Y4MoFe7Si8 (C2) / r²SCAN / modulus of rigidity: 71 GPa / elastic modulus: 179 GPa
Nb3Fe3C (Fd-3m) / r²SCAN / modulus of rigidity: 114 GPa / elastic modulus: 286 GPa
Y3CoFe3O10 (C2/m) / r²SCAN / modulus of rigidity: 66 GPa / elastic modulus: 175 GPa
Li2CuF6 (P42/mnm) / r²SCAN / modulus of rigidity: 18 GPa / elastic modulus: 50 GPa